Calculated properties

compound & symmetry & theory & result \\
\hline
La₂AsN & No. 13 & r²SCAN+rVV10 & electrons per atom (filled shells, La 5d) 1.7; band centre from the valence band top (filled shells, La 5d) -2.13 eV; electrons per atom (filled shells, La 4f) 0.2; band centre from the valence band top (filled shells, La 4f) -1.60 eV; electrons per atom (filled shells, As 4s) 1.5; band centre from the valence band top (filled shells, As 4s) -9.54 eV \\
CsUH₂Br₈ & No. 2 & r²SCAN+rVV10 & electrons per atom (filled shells, Cs 5p) 6.0; band centre from the valence band top (filled shells, Cs 5p) -6.91 eV; electrons per atom (filled shells, U 6d) 2.5; electrons per atom (filled shells, U 5f) 2.8; band centre from the valence band top (filled shells, U 5f) -0.87 eV; electrons per atom (filled shells, H 1s) 0.5 \\